HSE06 ΔSCF on r2SCAN+rVV10 geometries predicts that a surface Hf atom (bonded to 6 O, and to O of the adsorbate; 1.6 Å below the adsorbate-free surface's top heavy atom) beside the adsorbed product of the step O-SiMe2(NMe2)* + H2O → O-SiMe2(OH)* + HNMe2 (earlier: SiMe2(NMe2)2 binds at O-H and loses NMe2 as HNMe2) on hydroxylated monoclinic HfO2(-111) surface (2.3 terminal OH/nm², 2.3 bridging OH/nm²) (surface coverage 0.76 nm⁻²) (remark: its lab check passed, but had no case like this; the product may have lower forms; less sure for a transition metal in a compound) has a Hf 4f7/2 relative binding energy (substrate line set to zero) of 0.27 eV.